Calculated properties

rhombohedral Cd3SSe2 (R3), +1% equibiaxial strain in (0001)
functional: DFT (r2SCAN)
strain perpendicular to the (0001) plane: -0.918 %

GaAl2N3 (P3m1), +0.5% biaxial strain in the (0001) plane
functional: DFT (PBE)
strain perpendicular to the (0001) plane: -0.247 %

hexagonal Ga3V3N8 (P-6), -2% equibiaxial strain in (0001)
functional: DFT (PBEsol)
strain perpendicular to the (0001) plane: 1.572 %

AlB2-type vanadium diboride, -3% equibiaxial strain in (0001)
functional: DFT (PBE)
strain perpendicular to the (0001) plane: 1.713 %

trigonal Cd2Zn2S3Se (P3m1), +1.5% equibiaxial strain in (0001)
functional: DFT (PBEsol)
strain perpendicular to the (0001) plane: -1.108 %

rhombohedral GaAlSb2 (R3m), -1% equibiaxial strain in (0001)
functional: DFT (PBEsol)
strain perpendicular to the (0001) plane: 0.541 %

trigonal MgZn2S2Se (P3m1), -3% equibiaxial strain in (0001)
functional: DFT (PBE)
strain perpendicular to the (0001) plane: 2.036 %

3R-CuRhO2, +1.2% equibiaxial strain in (0001)
functional: DFT (PBE)
strain perpendicular to the (0001) plane: -0.902 %